Computed values

Compound; Space group; Case; Theory; Remark; Uniaxial stress, positive in tension [GPa]
Li3Au; Fm-3m; +3% uniaxial strain along [001], other dimensions held; GGA-PBEsol; -; 1.101
TiNiSi; F-43m; ε = +2.4% along [001], all other strain components zero; LDA; doubtful; 6.638
zinc-blende ZnS; F-43m; +0.75% uniaxial strain along [111]; GGA-PBEsol; doubtful; 0.744